Calculated properties

* Pb4ZnSSe4 in R3m: PBE0 computed E_g (direct) 2.476 eV
* Zr2Ti2GeSi in P4mm, +1% biaxial strain parallel to (001): HISS volume per atom 17.9 A^3/atom
* Tl2CdZnF6 in P4/mmm, -1.2% biaxial strain parallel to (001): DFT-PBEsol E_strain 1.907 meV/atom, average in-plane stress (tensile positive) -1.675 GPa
* ordered InAs0.4P0.6 in R3m: r²SCAN+D3(BJ)-ATM (remark: doubtful: it includes the strain energy of another functional's geometry) ΔH_f -0.36 eV atom⁻¹
* Sn3P4 in P-43m: DFT-r2SCAN softest optical mode frequency at q = 0 (negative if unstable) 76.68 1/cm
* Fe9Zn2Cd in Cmmm: DFT-HSE06 magnetic moment per atom 2.16 Bohr magnetons per atom
* Sc3Pd2Zn3 in P-62m: r²SCAN+SOC ΔH_f -0.61 eV atom⁻¹
* MnFe2Ge3 in Cmmm: DFT-HSE06 (remark: doubtful) softest optical mode frequency at q = 0 (negative if unstable) 102.4 1/cm
* CaCo2BP in I4mm: DFT-PBEsol (remark: without LO-TO splitting) highest phonon wavenumber at q = 0 (without LO–TO splitting) 534 1/cm
* W2TiSi2C5 in R3m, +2% [0001] uniaxial strain: MS1 D(E) averaged from about 0.2 eV below to about 0.2 eV above E_F 0.329 states/eV per atom
* hexagonal-diamond Ge in P6_3/mmc, +1.2% biaxial strain parallel to (11-20): vdW-DF3-opt2 softest optical mode frequency at q = 0 (negative if unstable) 34.74 1/cm
* CuSnBi in P63mc, at 4 GPa: DFT-PBEsol D(E) averaged from about 0.2 eV below to about 0.2 eV above E_F 0.424 states/eV per atom